First-principles data

formula; symmetry; system; method; remark; calculated Eg (direct) [eV]; experiment
Ge4Bi3SbTe10; #6; -; r2SCAN0; doubtful; 1.595; -
ordered Ge2.5Si0.5N4; #82; -; DFT-r2SCAN; -; 2.862; -
ScN (scandium nitride); #194; -; DFT-HSE06; -; 1.066; ScN (rock-salt, Fm-3m): smallest direct gap = 2.1 eV
ordered W0.75Mo0.25O3; #75; ε_biax = -0.5% in the (001) plane; DFT-PBEsol; -; 0.758; -
2H-copper aluminum oxide; #194; -4.5% [0001] uniaxial strain; DFT-HSE06; -; 4.007; -
pyrite-type MgTe2; Pa-3; +0.75% biaxial strain in the (111) plane; HSE06@PBE; -; 1.810; -
ordered Hf0.25Zr0.75O2; #121; -; DFT-PBEsol; -; 4.162; -
Cd5SSe4; R3m; +3% biaxial strain in the (001) plane; DFT-PBEsol; -; 0.411; -
BeZnO2; #122; -; DFT-PBEsol; -; 2.552; -
ordered Ge1.5Si1.5N4; #146; ε_biax = -1.2% in the (0001) plane; DFT-PBEsol; -; 3.160; -
ZrO2 (zirconia); #137; ε_biax = -3% in the (110) plane; MS2; -; 4.288; ZrO2 (tetragonal, P42/nmc): smallest direct gap = 5.87 eV (film, nanostructure, 5 nm layers in Al2O3 nanolaminate, Al2O3 absorption subtracted, optical transmission and reflection)
ordered Zr0.5Ti0.5S2; #115; -; SCAN; -; 0.599; -